Crystal, Symmetry, Case, Theory, Remark, Result, experiment
LaZn4, Cmcm, "(100) surface, 6.2 Å film", r2SCAN, -, work function φ 3.77 eV, -
Ba₂MgAu₄Ge₃, P4̄m2, -, r²SCAN+SOC, -, DOS within ~0.4 eV of E_F 0.416 states/eV per atom, -
La6GeTe3S2, C2/m, "(010) surface, 6.4 Å film", HSE06, -, calculated VBM–CBM gap 0.00 eV, -
Ga₅Al₃As₈, R3m, "Be-for-Al substitution (site 2 of 3), 1 out of 9", HSE06, doubtful: it includes the strain energy of another functional's geometry, substitutional energy 1.54 eV, -
CuAu-ordered CuInS2, P-4m2, "Mo substituting for In, 1 in 8", evGW0@r²SCAN, doubtful, calculated largest spacing between adjacent energy levels near the Fermi level 0.348 eV; calculated ε(lowest unoccupied) − ε(highest occupied) 0.348 eV, "CuInS2 (phase not stated): band gap 1.55 eV (single crystal, 4.2 K, A exciton energy plus exciton binding energy, In-rich p-type, photoluminescence)"
dimanganese boride (0 1 0) surface, Fddd, 3.5 Å thick layer, LDA, doubtful: it includes the strain energy of another functional's geometry, surface energy γ 4.55 J/m^2, -
Hf₆AlAs₂ (101̄0) surface, P6̄2m, 18.8 Å thick layer, TM, doubtful: it includes the strain energy of another functional's geometry, surface energy γ 2.08 J/m^2, -
CsLaTe₂, P6₃/mmc, "neutral Te monovacancy, 32-atom cell, chemical potentials of the pure elements", r2SCAN, -, E_form 4.47 eV, -
Sc₅Se₄, I4/m, "neutral Sc monovacancy (4-fold site), 27 atoms/cell", HSE06, -, DOS within ~0.4 eV of E_F 0.632 states/eV per atom, -
Ga8As3Sb5, P1, "neutral As vacancy (site 1 of 3), 32-atom cell", HSE12, -, DOS within ~0.4 eV of E_F 0.077 states/eV per atom, -
Cu₄Al, -, "slab model of the (110) surface, film thickness ~12 Å, {210}-oriented with respect to the parent cubic axes, Pt in place of the outermost Cu", optPBE-vdW, -, work function φ 5.02 eV, -
Ca₃Al₂Ge₄ (1 1 0) surface, C2/m, 3.8 Å thick layer, HSE06, -, calculated VBM–CBM gap 0.55 eV, -
Be₁₂Au, I4/mmm, "neutral N in an interstitial position, 52-atom simulation cell, Au-rich chemical potentials", HSE06, doubtful: it includes the strain energy of another functional's geometry, E_form 0.76 eV, -
Cs₄Na₄Tl₄BiSb₃, R3m, -, r2SCAN, -, atomic volume 40.2 Å3/atom, -
ScSeCl, Pmmn, "two-dimensional (2D) nanosheet, layer count 1", LDA, doubtful, average electron effective mass 1.42 m_e, -
La2PtPd2, Immm, "(001) surface, 4.0 Å film", rev-vdW-DF2, -, DOS within ~0.2 eV of E_F 1.144 states/eV per atom, -
Pd₃AuBi₂Sb₆ (0001) surface, R3̄, 3.7 Å thick layer, PBEsol, -, surface energy γ 0.51 J/m^2, -
RbO₈ (1 0 0) surface, C2/m, 7.0 Å thick layer, TM, -, DOS within ~0.2 eV of E_F 0.399 states/eV per atom, -
PtTe, R3̄m, "Mg-for-Pt substitution, 7.14% Mg substitution", r²SCAN+rVV10, -, lattice parameter a 3.996 Å; length of lattice vector c 20.11 Å; average distance from the impurity site to the 6 nearest atoms 2.797 Å; relative change in volume per atom 1.126 %, -
Ga₆N₂P₃As, P3m1, "Te-for-As substitution, 1 out of 4", r2SCAN, doubtful, substitutional energy 1.28 eV, -
HfNbSn, I4/mmm, "(001) surface, 7.6 Å film", r2SCAN, -, work function φ 3.87 eV, -
Mg₂ScPd₂ (112̄0) surface, P3̄m1, 9.0 Å thick layer, r2SCAN, -, work function φ 3.71 eV, -
Ni₆GeTe₂ (1 0 0) surface, I4mm, 7.4 Å thick layer, PBEsol, -, work function φ 4.63 eV, -
BaAlBO₃F₂, P6₃/m, "neutral Al-on-Ba antisite, 48 atoms/cell", r²SCAN0, -, calculated ε(lowest unoccupied) − ε(highest occupied) 3.949 eV; cell spin magnetic moment 1 μB; highest spin moment of any atom 0.162 μB, -
Bi₃AsSe₃, P2₁/m, -, MACE-MPA-0+D3(BJ) (machine-learned potential), -, atomic volume 29.1 Å3/atom, -
MgZn₃S₂Se₂, Pm, -, SevenNet-0 (machine-learned potential), -, atomic volume 22.7 Å3/atom, -
L1₁-ordered PtCu, -, "Pb-for-Pt substitution, 1 out of 16", r²SCAN+rVV10, -, substitutional energy 1.49 eV, -
LaRu2B2, -, "(010) film, about 9 Å thick, with Y for the outermost La", HSE06, -, calculated VBM–CBM gap 0.00 eV, -
La₆Ir₂CoAu, R3, -, HSE06, -, DOS within ~0.4 eV of E_F 0.637 states/eV per atom, -
CrGe₂ (0 0 1) surface, Pnma, 8.2 Å thick layer, HSE06, doubtful: it includes the strain energy of another functional's geometry, surface energy γ 0.80 J/m^2, -
6H-perovskite Ba₃LaRu₂O₉, -, "N-for-O substitution (6-fold site), 1 out of 18", N12, -, cell spin magnetic moment 4.999 μB; highest spin moment of any atom 0.978 μB, -
CaLa5Au6, Immm, -, MACE-MPA-0 (machine-learned potential), -, frequency of the lowest Γ-point optical mode (negative values denote imaginary frequencies) 26.12 1/cm, -